Ru2TiSb in I4/mmm, #139; GGA-PBE; magnetization M: 0.23 μ_B/atom
Lu3O3(BO3) in P21/m, #11; GGA-PBE; magnetization M: 0.00 μ_B/atom
Li10Zn2O7 in Amm2; r²SCAN; magnetization M: 0.00 μ_B/atom
Cs2HgZnF6 in Fm-3m, #225; r2SCAN+rVV10; magnetization M: 0.00 μ_B/atom